Computed values

Calculations on the Mg-Sn compound Mg$_7$Sn (space group P$\bar{6}$m2, No. 187) with DFT-r2SCAN (remark: doubtful) yield a density of states within about 0.2 eV of the Fermi energy of 0.454 states/eV per atom.
Calculations on MnCo3Ni2 (space group Amm2) with HISS yield a density of states within about 0.2 eV of the Fermi energy of 0.255 states/eV per atom, a spin polarisation in the vicinity of the Fermi level of -32.80 % and a maximum local spin moment of 3.771 μ_B.